{"formula": "AlNiPdTi", "sg": "P-6m2", "case": "(10-10) plane strained biaxially by -2%", "xc": "PET-OMat-S (machine-learned potential)", "E_strained − E_unstrained [meV atom⁻¹]": 9.356, "average in-plane normal stress (+ tensile, − compressive) [GPa]": -5.144}
{"formula": "Cu2RbCsF6", "sg": "I422", "case": "at 4 gigapascals", "xc": "PBEsol", "calculated band gap Eg [eV]": 0.00}
{"formula": "Ba2TlPCl2", "sg": "P-6m2", "case": "-1.5% uniaxial strain along [1-100]", "xc": "r2SCAN", "average volume per atom [Å³ per atom]": 34.7}
{"formula": "alpha-PbO", "sg": "P4/nmm", "case": "sheared by +6.75% between the [100] and [001] axes", "xc": "HSE06", "remark": "doubtful", "mh* (harmonic average over directions) [m₀]": 2.295}
{"formula": "C8H2Cl4O4", "sg": "C2/m", "case": "at 4.5 gigapascals", "xc": "r²SCAN+D3(BJ)", "mh* (harmonic average over directions) [m₀]": 2.381}
{"formula": "SeS", "sg": "P1", "case": "+1% biaxial strain in the (001) plane", "xc": "HSE06+D3", "maximum distance from S to its first-shell neighbors [angstrom]": 2.207, "strain along the (001) plane normal [%]": -0.111}
{"formula": "TlCuRb2F6", "sg": "Fm-3m", "xc": "PBEsol+U+SOC", "magnetic moment [Bohr magnetons per atom]": 0.04}
{"formula": "Mg5Cd2S4Se3", "sg": "R3m", "xc": "PBEsol", "enthalpy of formation [eV/atom]": -1.11}
{"formula": "ilmenite-type TiZnO3", "sg": "R-3", "case": "+3% equibiaxial strain in (0001), other strain components zero", "xc": "PBEsol", "electron band mass [m₀]": 3.26}
{"formula": "PbSrK2I6", "sg": "Fm-3m", "case": "keeping the K2CaPbI6 lattice", "xc": "PBEsol", "mh* (harmonic average over directions) [m₀]": 0.675}
{"formula": "Pb2Bi2O7", "sg": "Fd-3m", "xc": "MACE-MPA-0 (machine-learned potential)", "K0 [GPa]": 127}
{"formula": "SnSi6C3Ge4", "sg": "Cm", "xc": "PBEsol", "calculated band gap Eg [eV]": 0.00}
{"formula": "Ta2WCo5Ni4", "sg": "Pmm2", "xc": "r2SCAN", "remark": "doubtful: it includes the strain energy of another functional's geometry", "enthalpy of formation [eV/atom]": -0.09}
{"formula": "CoMgO2", "sg": "Pmmm", "xc": "SevenNet-l3i5 (machine-learned potential)", "average volume per atom [Å³ per atom]": 9.8}
{"formula": "CuHf6Te2", "sg": "P-62m", "xc": "r2SCAN", "average volume per atom [Å³ per atom]": 20.6}
{"formula": "Bi2S3", "sg": "P31c", "case": "-0.8% biaxial strain in the (0001) plane", "xc": "MN12-SX", "calculated minimum direct band gap [eV]": 1.772, "observed": "Bi2S3 (Pnma): smallest direct gap 1.7 eV (electrodeposited film)"}